DFT results

[DD-PBE0 on HSE06 geometries] theta-aluminum oxide, Mg(Al)–Hf(Al), charge +1, spin 1/2, on the Al site with 6 O at a mean 1.93 Å and the Al site with 6 O at a mean 1.93 Å, about C1 symmetry, nucleus: Al with 6 O at 1.87 to 1.96 Å, 1.96 Å from the atom with the most spin (remark: HSE06, which gave the structure, may spread the hole too far): quadrupole coupling eQVzz/h of ²⁷Al = 4.43 MHz, net spin on the atom (in its Voronoi cell) = -0.006 electrons